{"formula": "Hf3Zr3CN5", "sg": "Pmm2", "case": "neutral oxygen at an interstitial site, periodic cell with 24 atoms", "xc": "r2SCAN meta-GGA", "max. displacement of host atoms [Å]": 0.296}
{"formula": "1T-PtSe2", "sg": "P-3m1", "case": "neutral oxygen at an interstitial site, periodic cell with 27 atoms", "xc": "r²SCAN+D3(BJ)", "max. displacement of host atoms [Å]": 0.562}
{"formula": "Sc5Ir3", "sg": "P63/mcm", "case": "neutral Ir vacancy, 32-atom cell", "xc": "r2SCAN meta-GGA", "max. displacement of host atoms [Å]": 0.186}
{"formula": "Gd3FeAlS7", "sg": "P6_3", "case": "neutral interstitial iron, periodic cell with 24 atoms", "xc": "DFT (PBEsol)", "max. displacement of host atoms [Å]": 0.324}
{"formula": "Cu3AsTe4", "sg": "I-42m", "case": "neutral carbon at an interstitial site, periodic cell with 32 atoms", "xc": "r2SCAN meta-GGA", "max. displacement of host atoms [Å]": 1.194}
{"formula": "Sr4PbO5", "sg": "I4", "case": "neutral copper at an interstitial site, periodic cell with 30 atoms", "xc": "HSE06 hybrid DFT", "max. displacement of host atoms [Å]": 1.060}
{"formula": "CsAgCl3", "sg": "I4/mmm", "case": "neutral carbon at an interstitial site, periodic cell with 40 atoms", "xc": "r2SCAN meta-GGA", "max. displacement of host atoms [Å]": 1.032}
{"formula": "VMoIr6", "sg": "P-6m2", "case": "neutral oxygen at an interstitial site, periodic cell with 24 atoms", "xc": "r2SCAN meta-GGA", "max. displacement of host atoms [Å]": 0.357}
{"formula": "TaZrS4", "sg": "P2/m", "case": "neutral interstitial tantalum, periodic cell with 24 atoms", "xc": "r²SCAN+D3(BJ)", "max. displacement of host atoms [Å]": 0.132}
{"formula": "ZrCoC", "sg": "P-62m", "case": "neutral C interstitial, 27-atom cell", "xc": "r2SCAN meta-GGA", "max. displacement of host atoms [Å]": 0.665}
{"formula": "MgCd5S2Te4", "sg": "P1", "case": "neutral hydrogen at an interstitial site, periodic cell with 24 atoms", "xc": "r2SCAN meta-GGA", "max. displacement of host atoms [Å]": 0.540}
{"formula": "ZrSn3S7Se", "sg": "P3m1", "case": "neutral interstitial sulfur, periodic cell with 36 atoms", "xc": "r²SCAN+D3(BJ)", "max. displacement of host atoms [Å]": 0.593}
{"formula": "TaCuGe2", "sg": "P4/nmm", "case": "neutral B interstitial, 32-atom cell", "xc": "r2SCAN meta-GGA", "max. displacement of host atoms [Å]": 0.273}
{"formula": "ordered CdSe0.5Te0.5", "sg": "P3m1", "case": "neutral hydrogen at an interstitial site, periodic cell with 36 atoms", "xc": "r2SCAN meta-GGA", "max. displacement of host atoms [Å]": 1.014}
{"formula": "YNi4Cu8", "sg": "C2/m", "case": "neutral hydrogen at an interstitial site, periodic cell with 26 atoms", "xc": "r2SCAN meta-GGA", "max. displacement of host atoms [Å]": 0.089}
{"formula": "LiTl2GaF6", "sg": "P-3m1", "case": "neutral interstitial lithium, periodic cell with 30 atoms", "xc": "r2SCAN meta-GGA", "max. displacement of host atoms [Å]": 0.693}
{"formula": "Ge3Bi2S6", "sg": "R3m", "case": "neutral interstitial bismuth, periodic cell with 33 atoms", "xc": "r²SCAN+rVV10", "max. displacement of host atoms [Å]": 0.785}
{"formula": "Sr2Zn3Al4Si", "sg": "P-4m2", "case": "neutral interstitial silicon, periodic cell with 30 atoms", "xc": "r2SCAN meta-GGA", "max. displacement of host atoms [Å]": 0.545}
{"formula": "Ba8IrO2", "sg": "P-1", "case": "neutral barium-site vacancy (11-fold site), periodic cell with 33 atoms", "xc": "r2SCAN meta-GGA", "max. displacement of host atoms [Å]": 1.608}
{"formula": "MgInBi", "sg": "F-43m", "case": "neutral interstitial magnesium, periodic cell with 24 atoms", "xc": "r2SCAN meta-GGA", "max. displacement of host atoms [Å]": 0.114}
{"formula": "KLiZnTe2", "sg": "I-4m2", "case": "neutral interstitial lithium, periodic cell with 25 atoms", "xc": "r2SCAN meta-GGA", "max. displacement of host atoms [Å]": 0.583}
{"formula": "La4Ag2O", "sg": "I4/mmm", "case": "neutral hydrogen at an interstitial site, periodic cell with 35 atoms", "xc": "r2SCAN meta-GGA", "max. displacement of host atoms [Å]": 0.168}
{"formula": "LaPt3Sb", "sg": "I4mm", "case": "neutral interstitial antimony, periodic cell with 25 atoms", "xc": "r2SCAN meta-GGA", "max. displacement of host atoms [Å]": 2.216}
{"formula": "YTiSi2O7", "sg": "C2", "case": "neutral interstitial titanium, periodic cell with 33 atoms", "xc": "DFT (PBEsol)", "max. displacement of host atoms [Å]": 0.533}
{"formula": "CuBiMo2O8", "sg": "P1", "case": "neutral Bi interstitial, 36-atom cell", "xc": "r2SCAN meta-GGA", "max. displacement of host atoms [Å]": 1.897}
{"formula": "Pb5CdS3Se3", "sg": "Pmm2", "case": "neutral interstitial cadmium, periodic cell with 24 atoms", "xc": "r2SCAN meta-GGA", "max. displacement of host atoms [Å]": 1.224}
{"formula": "Hf3Pd4", "sg": "R-3", "case": "neutral oxygen at an interstitial site, periodic cell with 28 atoms", "xc": "r2SCAN meta-GGA", "max. displacement of host atoms [Å]": 0.280}
{"formula": "Zr3Co8Ni", "sg": "Cm", "case": "neutral cobalt-site vacancy (site 2 of 4), periodic cell with 36 atoms", "xc": "r2SCAN meta-GGA", "max. displacement of host atoms [Å]": 0.058}
{"formula": "SrMgS2O8", "sg": "R-3", "case": "neutral interstitial oxygen, periodic cell with 48 atoms", "xc": "HSE06 hybrid DFT", "max. displacement of host atoms [Å]": 0.716}
{"formula": "InGaAsSb", "sg": "I2_12_12_1", "case": "neutral interstitial antimony, periodic cell with 32 atoms", "xc": "DFT (PBEsol)", "max. displacement of host atoms [Å]": 1.538}
{"formula": "Ba4As", "sg": "I4/m", "case": "neutral interstitial barium, periodic cell with 25 atoms", "xc": "DFT (PBEsol)", "max. displacement of host atoms [Å]": 1.031}
{"formula": "NbSi2", "sg": "P3112", "case": "neutral N interstitial, 27-atom cell", "xc": "r2SCAN meta-GGA", "max. displacement of host atoms [Å]": 0.321}